Calculated properties

crystal; space group; case; theory; remark; result
HfZrO4; P-1; Cu dopant on a Hf site, an ordered alloy; r2SCAN with HSE06 band edges; "a further charge may be stable; this method missed its lab check"; most positive stable charge state 1 e
MoO2Cl2 adsorbed on Si-terminated Mo3Si(110) precovered with 14.8 H per nm²; -; 1.35 nm² cell; rev-vdW-DF2; "the layer rearranges into a higher form than its reference, and a lower one may exist; an adsorbed state may be short-lived"; maximum Mo-O bond length within the adsorbate 2.08 Å
N3≡Ga• + NH2 near the polar-face SiO2/GaN interface; -; 0.6 Å into the GaN from interface 1, the Ga face, (0001), of GaN against SiO2; HISS; "one site in one model; shallow levels aren't counted; a lower structure may be missing; the passivant also bonds to other atoms; its depth differs with its charge"; "stable defect charge at E_F − E_V = 0, with E_V that of GaN 2 e; stable defect charge state at E_F = E_C of GaN 0.00 e"
hexagonal TaN; P-6m2; vacancy-mediated Cd diffusion, on Ta's site, paired with a vacancy of Ta; PBEsol on r2SCAN geometries; the same calculation in r2SCAN missed its lab check; extrinsic diffusion activation energy (fixed vacancy concentration) 2.87 eV
[Cd(C6H4O2)(H2O)3] = [Cd(C6H4O2)(OH)(H2O)]⁻ + H2O + H⁺ in water; -; ligand, in any protonation state: catecholate; r2SCAN-D4/SMD//B3LYP-D4 with no outer waters and a literature proton hydration energy; "the same calculation in ωB97M-V/SMD missed its lab check; the method's mean absolute error on like measurements is 4.0 log units"; acidity constant pK_a at 25 °C 11.4
Ir(hfac)(CO)2 adsorbed on Ir(211) precovered with 7.7 NH per nm²; -; 1.82 nm² cell, hfac: hexafluoroacetylacetonate; r2SCAN+rVV10//rev-vdW-DF2; "the same calculation in rev-vdW-DF2 missed its lab check on clean surfaces; an adsorbed state may be short-lived; it may split as it lands; it binds differently on the clean surface"; change in E_ads with respect to the pristine surface (positive = less strongly bound) 2.86 eV
antipolar orthorhombic (Pbca) ZrO2 with Zn on 3.12% of the cation sites and compensating vacancies on 1.56% of the O sites; -; clamped to the polar phase's (001) plane at 0% biaxial strain, in its own lowest orientation, one quasi-random Zr31ZnO63 cell; DFT (PBEsol); not checked against measurements; energy relative to the polar orthorhombic Pca2_1 film -5.8 meV per formula unit
amorphous Ga-Zn-O with Ga:Zn = 1:2; -; "O atom (bonded to 1 Ga and 3 Zn; 3.75 Å from the defect) at interstitial H (charge -1; as a hydroxyl; nearest metals Zn at 2.4 Å, Zn at 2.4 Å, Zn at 2.7 Å, Zn at 2.9 Å and Ga at 3.3 Å)"; r2SCAN meta-GGA; "such values missed their lab check; a learned potential made the glass; metals trap two of the electrons, and in HSE06 such forms are almost never as stable as charge +1; includes a lasting rearrangement of the glass; the sign means little, as η is near 1"; "C_Q (e²qQ/h) of ¹⁷O -2.62 MHz; asymmetry η_Q of the quadrupole coupling tensor 0.96"
rhombohedral LaAlO3; R-3c; Sr dopant on a La site, charge -1, atom: O with 2 Al at 1.89 Å, 1 Sr at 2.58 Å and 3 La at 2.66 to 2.78 Å, 2.6 Å from the defect; r2SCAN meta-GGA; -; "QTAIM atomic charge of O in the ground state -1.58 e; defect-induced change in the Bader charge on oxygen -0.03 e"
Mg_5 cluster on the clean MgO(100) surface; -; unreacted with the surface; rev-vdW-DF2; "the same calculation in r2SCAN+rVV10 missed its lab check; a larger cell may hold a lower, longer shape"; energy change on going from the flat-lying to the heaped or upright form -0.31 eV
diamond-cubic Ge; Fd-3m; Hg on Ge's site, at the measured lattice, charge 0, spin 1, about C3v symmetry; PBEsol on HSE06 geometries; "the ground state is unsure; probably depends on the cell's size; sensitive to the k-mesh"; "net spin magnetization summed over all Ge sites 1.86 electrons; net spin magnetization summed over all Hg sites 0.14 electrons"
clean (001) facet of m-ZrO2; -; etch step CCl4(g) → CCl3 (near the surface, with no covalent bond to it) + Cl (on 2 Zr), where the CCl3 is held as a cation (CCl4 breaking its C-Cl bond), 1.07 nm² cell; transition-state theory on HSE06-D3(BJ)//r2SCAN+rVV10; "not checked against measurements; the saddle may be that of another motion; the surface is metastable, as it has a lower form"; "log10 r (r in s⁻¹ per free site) from the gas phase at 1 Torr, 25 °C -4.0; log10 r (r in s⁻¹ per free site) from the gas phase at 1 Torr, 250 °C -1.5; log10 r (r in s⁻¹ per free site) from the gas phase at 1 Torr, 600 °C -0.1; log10 of the rate constant (s⁻¹) from the adsorbed state at 25 °C -3.4; log10 of the rate constant (s⁻¹) from the adsorbed state at 250 °C 3.5; log10 of the rate constant (s⁻¹) from the adsorbed state at 600 °C 7.1"
cubic GaAs; -; Zr dopant on a Ga site, net spin 0 μB at charge +1 and 1 μB at charge 0; HSE06 hybrid DFT; such values missed their lab check; "energy released on relaxing charge state +1 from the equilibrium geometry of charge state 0 to its own 0.09 eV; Huang-Rhys parameter for charge state +1, from the relaxed geometry of charge state 0 4.4; effective vibrational energy ħΩ of the charge +1 state along the +1/0 configuration coordinate 19 meV; energy released on relaxing charge state 0 from the equilibrium geometry of charge state +1 to its own 0.09 eV; Huang-Rhys parameter for charge state 0, from the relaxed geometry of charge state +1 4.3; effective vibrational energy ħΩ of the charge 0 state along the +1/0 configuration coordinate 19 meV"
non-crystalline In–Ga–Zn oxide with [In]:[Ga]:[Zn] = 1:2:1; -; "O atom (of a hydroxyl; neighbours Ga at 1.87 Å (which has 4 O), Zn at 2.28 Å (3 O), In at 2.41 Å (6 O); H at 0.973 Å; 0.97 Å from the defect) at interstitial H (charge -1; as a hydroxyl; nearest metals Zn at 2.2 Å, Ga at 2.2 Å, In at 2.7 Å, Zn at 2.8 Å and Ga at 3.1 Å)"; LAK on r2SCAN geometries; "such values missed their lab check; a learned potential made the glass; metals trap two of the electrons, and in HSE06 such forms are almost never as stable as charge +1; the sign means little, as η is near 1"; "C_Q (e²qQ/h) of ¹⁷O 6.06 MHz; asymmetry η_Q of the quadrupole coupling tensor 0.94"
amorphous In-Zn-O with In:Zn = 5:1; -; "O atom (of those within 4 Å) whose 1s level changes most at an O vacancy holding one H (charge -1; with two electrons trapped on metals)"; HSE06 on r2SCAN geometries; "such values missed their lab check; a learned potential made the glass; most sites may ionize in a larger cell; some sites aren't minima in HSE06; most sites are probably less stable than at charge +1"; "mean absolute ¹⁷O NQCC (C_Q) of 13 oxygen sites 3.26 MHz; unsigned ¹⁷O QCC (C_Q), min. over 13 sites 0.89 MHz; upper end of the range of ¹⁷O C_Q magnitudes across 13 sites 5.73 MHz; standard deviation (1σ) of the magnitude of the ¹⁷O quadrupolar coupling constant C_Q over 13 sites 1.28 MHz; mean ¹⁷O abs(C_Q), 4 sites bonded to 3 In 4.11 MHz; mean ¹⁷O abs(C_Q), 7 sites bonded to 4 In 2.73 MHz"
(101)-oriented alpha-cristobalite SiO2 with 4.9 Q3 Si-OH surface sites per nm²; -; those unreacted O-H bonds that were held in place (4 per cell) around the step O-HfI3* + H → O-HfI2* + HI (earlier: HfI4 binds at O-H and loses I as HI), 1.6 nm² cell; finite-field PBEsol; "not checked against measurements; each bond is taken as a local mode"; pre-reaction IR intensity summed over their stretching modes, with the field perpendicular to the surface 32 km/mol